Within r²SCAN, C diffusion along the Σ3 (111)[1-10] symmetric tilt grain boundary in fcc Cu (remark: this method missed its lab check) is found to have a sum of migration energy along [1-10] and any defect formation energy of 0.97 eV, a sum of migration energy along [11-2] and any defect formation energy of 0.97 eV, an activation energy difference relative to bulk diffusion, along the easiest direction of -0.19 eV and a lowest grain-boundary diffusion activation energy relative to bulk, including the segregation energy of -0.23 eV.

Within PBEsol, N diffusion along the coincidence interface of Cu(111) with N-terminated wurtzite AlN(000-1) (matched at 13:9 surface cells, rotated by 13.9°, AlN strained by -2.2% and -2.2%) (remark: the same calculation in r2SCAN missed its lab check; an idealized interface; the cell's two interfaces act on each other across the thin layer) is found to have a sum of migration energy along [-101] and any defect formation energy of 0.60 eV, a sum of migration energy along [1-21] and any defect formation energy of 0.60 eV, an activation energy difference relative to bulk diffusion, along the easiest direction of -0.48 eV and a lowest grain-boundary diffusion activation energy relative to bulk, including the segregation energy of -1.04 eV.

Within RPBE, Zn diffusion along the Σ3 (111)[1-10] symmetric tilt grain boundary in bcc Mo (remark: the same calculation in r2SCAN missed its lab check) is found to have a sum of migration energy along [1-10] and any defect formation energy of 1.72 eV, a sum of migration energy along [11-2] and any defect formation energy of 1.72 eV, an activation energy difference relative to bulk diffusion, along the easiest direction of -2.20 eV and a lowest grain-boundary diffusion activation energy relative to bulk, including the segregation energy of -2.65 eV.

grain boundary diffusion of C along the Σ7 (321)[-111] symmetric tilt boundary in fcc Au was studied in r²SCAN (remark: this method missed its lab check), where its sum of migration energy along [-111] and any defect formation energy equals 0.67 eV, its sum of migration energy along [1-45] and any defect formation energy equals 0.68 eV, its activation energy difference relative to bulk diffusion, along the easiest direction equals 0.14 eV and its lowest grain-boundary diffusion activation energy relative to bulk, including the segregation energy equals -0.62 eV.

Within RPBE, Mo transport along the (11-22)/[1-100] symmetric tilt grain boundary in hexagonal close-packed Ru (remark: the same calculation in r2SCAN missed its lab check) is found to have a sum of migration energy along [1-100] and any defect formation energy of 4.01 eV, a sum of migration energy along [11-2-3] and any defect formation energy of 3.35 eV, an activation energy difference relative to bulk diffusion, along the easiest direction of -1.54 eV and a lowest grain-boundary diffusion activation energy relative to bulk, including the segregation energy of -1.68 eV.

Within PBEsol, volume diffusion of Cl in fcc Ag (remark: the same calculation in r2SCAN missed its lab check) is found to have a diffusion activation energy Q, including any defect formation of 1.41 eV.

Within PBEsol, Ga diffusion along the Σ5(210)[001] STGB in fcc Rh (remark: the same calculation in r2SCAN missed its lab check) is found to have a sum of migration energy along [001] and any defect formation energy of 1.95 eV, a sum of migration energy along [1-20] and any defect formation energy of 2.56 eV, an activation energy difference relative to bulk diffusion, along the easiest direction of -1.76 eV and a lowest grain-boundary diffusion activation energy relative to bulk, including the segregation energy of -2.28 eV.

Si interface diffusion at the Mo(110) ∥ TiN(111) CSL interface (Ti termination) (matched at 14:13 surface cells, rotated by 0.8°, TiN strained by 0.2% and -2.7%) was studied in PBEsol (remark: the same calculation in r2SCAN missed its lab check; an idealized interface), where its sum of migration energy along [-111] and any defect formation energy equals 3.87 eV and its sum of migration energy along [1-12] and any defect formation energy equals 3.87 eV.

Within RPBE, Ti diffusion along the fcc-Ir (001) Σ5 twist grain boundary (remark: the same calculation in r2SCAN missed its lab check) is found to have a sum of migration energy along [310] and any defect formation energy of 2.53 eV, a sum of migration energy along [-130] and any defect formation energy of 2.55 eV, an activation energy difference relative to bulk diffusion, along the easiest direction of -1.63 eV and a lowest grain-boundary diffusion activation energy relative to bulk, including the segregation energy of -1.80 eV.

Ti diffusion along the fcc-Al (001) Σ5 twist grain boundary was studied in PBEsol (remark: the same calculation in r2SCAN missed its lab check), where its sum of migration energy along [-130] and any defect formation energy equals 1.80 eV.

Al diffusion along the coincidence interface of Rh(111) with N-terminated TiN(111) (matched at 16:13 surface cells, rotated by 13.9°, TiN strained by -0.4% and -0.4%) was studied in RPBE (remark: the same calculation in r2SCAN missed its lab check; an idealized interface), where its sum of migration energy along [-101] and any defect formation energy equals 1.63 eV, its sum of migration energy along [1-21] and any defect formation energy equals 1.63 eV, its activation energy difference relative to bulk diffusion, along the easiest direction equals -1.58 eV and its lowest grain-boundary diffusion activation energy relative to bulk, including the segregation energy equals -1.79 eV.

Within PBEsol, Ta diffusion along the coincidence interface of Ir(111) with Ti-terminated TiN(111) (matched at 16:13 surface cells, rotated by 13.9°, TiN strained by 0.8% and 0.8%) (remark: the same calculation in r2SCAN missed its lab check; an idealized interface; metastable, as the host can rebuild around the defect) is found to have a sum of migration energy along [-101] and any defect formation energy of 4.14 eV, a sum of migration energy along [1-21] and any defect formation energy of 4.14 eV, an activation energy difference relative to bulk diffusion, along the easiest direction of -0.59 eV and a lowest grain-boundary diffusion activation energy relative to bulk, including the segregation energy of -0.45 eV.